We ran DFT (LDA) on a 2D sheet of NaCN<sub>4</sub>H<sub>3</sub>O (Pmma, No. 51) (1L nanosheet) and found that its ionization potential is 6.77 eV.

We ran DFT-r2SCAN on a (010)-oriented LiMgInO<sub>3</sub> surface (Imm2, No. 44) (t<sub>film</sub> = 8.6 Å) and found that its ionization potential is 5.61 eV.

We ran DFT-HSE06 on a (11-20)-oriented CoOsF<sub>6</sub> surface (R-3, No. 148) (t<sub>film</sub> = 10.4 Å) and found that its ionization potential is 7.92 eV.

When the (100) surface of actinium oxychloride (AcOCl) (P4/nmm, No. 129) (t<sub>film</sub> = 6.3 Å) is calculated with DFT-r2SCAN, the ionization potential is 5.08 eV.

When the (1 1 1) face of Cs2UBr6 (cesium hexabromouranate(IV)) (Fm-3m) (film 19.1 angstroms in thickness) is calculated with DFT-HSE06, the ionization potential is 6.25 eV.

We ran PBEsol+D3 on a (11-20)-oriented Ca<sub>2</sub>LuSbO<sub>6</sub> surface (R-3, No. 148) (t<sub>film</sub> = 11.4 Å) and found that its ionization potential is 5.56 eV.

We ran r²SCAN+D3(BJ) on a sheet of ScSiTe3 (P-31m) (1 layer) and found that its ionization potential is 5.63 eV.

When a 2D sheet of rhenium ditelluride (ReTe<sub>2</sub>) (P-1, No. 2) (2 monolayers) is calculated with HSE12, the ionization potential is 5.01 eV.

We ran vdW-DF3-opt1 on the (010) surface of InGa4NAs4 (Cm) (7.8 Å film) and found that its ionization potential is 5.20 eV.

When a 2D sheet of niobium oxide dibromide (NbOBr<sub>2</sub>) is calculated with DFT-PBEsol, the ionization potential is 5.65 eV.

When the (110) surface of In2AsBi (I-42d) (4.6 Å film) is calculated with DFT-r2SCAN, the ionization potential is 4.90 eV.

We ran PBEsol+D3(BJ) on the (100) surface of B2NP (P-4m2) (7.2 Å film) and found that its ionization potential is 4.75 eV.